Calculated properties

- As3 Sc10 Se3 [P-62m, hexagonal], neutral Se vacancy (V_Se), 32-atom supercell: r2SCAN+SOC density of states within about 0.4 eV of the Fermi level 0.786 states/eV per atom
- Ni3Si [Pm-3m], Be substituting for Ni, 1 in 24: r2SCAN+rVV10 density of states within about 0.4 eV of the Fermi level 0.444 states/eV per atom
- Zr4Bi2Sb [I-42d], P substituting for Sb, 1 in 4: GGA-PBEsol density of states within about 0.4 eV of the Fermi level 0.732 states/eV per atom
- Ag3 Cu2 La2 [C2/m, monoclinic], substitutional In on the Ag site (In_Ag) (11-fold site), substitution level 1/12: MS-PBEl density of states within about 0.4 eV of the Fermi level 0.584 states/eV per atom
- NbIr3 [Pm-3m], Hf substituting for Ir, 1 in 24: HSE density of states within about 0.4 eV of the Fermi level 0.286 states/eV per atom
- MgYZn4 [P6/mmm]: GGA-PBEsol density of states within about 0.4 eV of the Fermi level 0.435 states/eV per atom
- TiPtSTe3 [P3m1], P substituting for S, 1 in 4: r²SCAN density of states within about 0.4 eV of the Fermi level 0.364 states/eV per atom, net spin moment of the cell 0.000 μB, largest spin moment on one atom 0.000 μB
- In2BiSe4 [Imma], As substituting for Se (next to 1 Bi and 3 In), 1 in 16: HSE density of states within about 0.4 eV of the Fermi level 0.191 states/eV per atom
- Al1 Co3 Ge4 Y2 [P-4m2, tetragonal], substitutional Ga on the Al site (Ga_Al), substitution level 1/4: GGA-PBEsol density of states within about 0.4 eV of the Fermi level 0.673 states/eV per atom, spin polarisation near the Fermi level -2.62 %, largest spin moment on one atom 0.106 μB
- Al2 Ti5 Zn1 [C2/m, monoclinic]: DFT-LDA density of states within about 0.4 eV of the Fermi level 1.000 states/eV per atom
- phi-AgIn2, substitutional Au on the Ag site (Au_Ag), substitution level 1/8: HSE density of states within about 0.4 eV of the Fermi level 0.340 states/eV per atom
- Cd1 Mg1 Te2 [P4/mmm, tetragonal]: PBEsol+SOC density of states within about 0.4 eV of the Fermi level 0.351 states/eV per atom, energy of mixing from CdTe and MgTe in the Fm-3m structure 11.08 meV/atom
- Ag1 Au1 Sb1 [F-43m, cubic], neutral Sb vacancy (V_Sb), 24-atom supercell: HSE density of states within about 0.4 eV of the Fermi level 0.324 states/eV per atom
- Al5 Mo1 [P6_322, hexagonal], substitutional W on the Al site (W_Al) (site 3 of 3), substitution level 1/30: r2SCAN+SOC density of states within about 0.4 eV of the Fermi level 0.277 states/eV per atom
- Nb2W3MoC6 [Pmm2]: HSE density of states within about 0.4 eV of the Fermi level 0.369 states/eV per atom, shear modulus (Hill average) 229.0 GPa, Young's modulus (Hill average) 569.1 GPa, Poisson's ratio (Hill average) 0.243
- Ag1 Br6 Pd1 [C2/m, monoclinic]: vdW-DF2 density of states within about 0.4 eV of the Fermi level 0.491 states/eV per atom